Computed values

[r²SCAN+rVV10] Hf2Te(001) [C2/m] on PtSe2(0001) [P-3m1]: work of separation (WoS) = 0.808 J/m2, closest atomic contact across the interface = 2.68 angstrom, junction contact potential = -1.52 eV
[r²SCAN+rVV10] C(100) [Fd-3m] on FeP2(101) [Pnnm]: work of separation (WoS) = 4.79 J/m2, closest atomic contact across the interface = 1.82 angstrom
[r²SCAN+rVV10] GeO2(110) [P4_2/mnm] on AlSb(110) [F-43m]: work of separation (WoS) = 1.52 J/m2, closest atomic contact across the interface = 1.83 angstrom, dipole potential step across the interface = 0.999 eV
[r²SCAN+rVV10] BaAgP(11-20) [P6_3/mmc] on BaF2(111) [Fm-3m], coincidence cell 2: work of separation (WoS) = 0.662 J/m2, closest atomic contact across the interface = 2.34 angstrom, dipole potential step across the interface = 0.266 eV
[r²SCAN+rVV10] TbAs(100) [Fm-3m] on CuGaO2(01-12) [R-3m] (remark: this method failed a lab check: work of separation): work of separation (WoS) = 0.970 J/m2
[r²SCAN+rVV10] RuO2(101) [P4_2/mnm] on La2O3(0001) [P-3m1] (remark: this method failed a lab check: work of separation): work of separation (WoS) = 1.49 J/m2
[r²SCAN+rVV10] Al(111) [Fm-3m] on PtTe2(0001) [P-3m1]: work of separation (WoS) = 0.790 J/m2, closest atomic contact across the interface = 2.77 angstrom, junction contact potential = -0.415 eV
[r²SCAN+rVV10] Mg2Ge(111) [Fm-3m] on WSe2(0001) [P6_3/mmc]: work of separation (WoS) = 0.443 J/m2, closest atomic contact across the interface = 2.81 angstrom, dipole potential step across the interface = -0.932 eV
[r²SCAN+rVV10] ZrOS(100) [P2_13] on ZrO2(001) [P4_2/nmc]: work of separation (WoS) = 2.02 J/m2, closest atomic contact across the interface = 1.98 angstrom, dipole potential step across the interface = 0.0867 eV
[r²SCAN+rVV10] SrZn2As2(10-11) [P-3m1] on ZnO(10-10) [P6_3mc]: work of separation (WoS) = 1.10 J/m2, closest atomic contact across the interface = 2.01 angstrom, dipole potential step across the interface = -0.779 eV
[r²SCAN+rVV10] Ga(111) [Cmce] on AlF3(11-20) [R-3c] (remark: this method failed a lab check: work of separation): work of separation (WoS) = 0.352 J/m2
[r²SCAN+rVV10] V2GaC(0001) [P6_3/mmc] on As2Te3(100) [C2/m] (remark: this method failed a lab check: work of separation): work of separation (WoS) = 2.99 J/m2
[r²SCAN+rVV10] LaCuO2(01-12) [R-3m] on CuGaS2(101) [I-42d]: work of separation (WoS) = 1.16 J/m2, closest atomic contact across the interface = 1.85 angstrom, dipole potential step across the interface = -2.03 eV
[r²SCAN+rVV10] Ga2O3(01-12) [R-3c] on ZrO2(001) [P4_2/nmc]: work of separation (WoS) = 2.36 J/m2, closest atomic contact across the interface = 1.91 angstrom, dipole potential step across the interface = -0.506 eV
[r²SCAN+rVV10] ZnCN2(110) [I-42d] on GaSe(0001) [P6_3/mmc]: work of separation (WoS) = 0.265 J/m2, closest atomic contact across the interface = 3.17 angstrom, dipole potential step across the interface = 0.276 eV
[r²SCAN+rVV10] ScRh3(100) [Pm-3m] on Mo2N(001) [I4_1/amd]: work of separation (WoS) = 4.06 J/m2, closest atomic contact across the interface = 2.18 angstrom, junction contact potential = 1.24 eV
[r²SCAN+rVV10] Na(111) [Im-3m] on Ti5Si3(10-10) [P6_3/mcm], coincidence cell 3: work of separation (WoS) = 1.21 J/m2, closest atomic contact across the interface = 2.92 angstrom, junction contact potential = -0.960 eV
[r²SCAN+rVV10] Cu(111) on Cu2O(111) (cuprite structure) (remark: this method failed a lab check: a work of adhesion's change between two substrates): interfacial cleavage energy = 2.01 J/m2, min(W_sep, 2γ_metal) = 2.01 J/m2, Young's contact angle = 85.2 deg
[r²SCAN+rVV10] Ia-3 Y2O3(110) on Pnna GeAsSe(001): work of separation (WoS) = 0.393 J/m2, closest atomic contact across the interface = 2.84 angstrom, dipole potential step across the interface = -0.487 eV
[r²SCAN+rVV10] Im-3m Ta(100) on P4/nmm SnO(001) (remark: this method failed a lab check: work of separation): work of separation (WoS) = 1.39 J/m2
[r²SCAN+rVV10] MgAl2C2(0001) [P-3m1] on TiO2(110) [P4_2/mnm]: work of separation (WoS) = 1.14 J/m2, closest atomic contact across the interface = 1.87 angstrom, dipole potential step across the interface = -1.04 eV
[r²SCAN+rVV10] P-31c Ti3O(10-11) on Fm-3m Cu(100), fit 4: work of separation (WoS) = 3.50 J/m2, closest atomic contact across the interface = 2.37 angstrom, junction contact potential = -1.10 eV
[r²SCAN+rVV10] Nb(110) [Im-3m] on Ag2BaSnSe4(010) [I222] (remark: this method failed a lab check: work of separation): work of separation (WoS) = 2.33 J/m2
[r²SCAN+rVV10] R-3m RbErS2(10-14) on R-3m Ba3As2O8(01-12): work of separation (WoS) = 0.640 J/m2, closest atomic contact across the interface = 2.26 angstrom, dipole potential step across the interface = 0.302 eV